Calculations on monoclinic ordered Cd0.25Zn0.75S (No. 8) with DFT (PBEsol) yield an elastic-constant Debye temperature T_D of 307.1 K.
With DFT (PBEsol), we obtain for L10 PdAg an elastic-constant Debye temperature T_D of 282.2 K.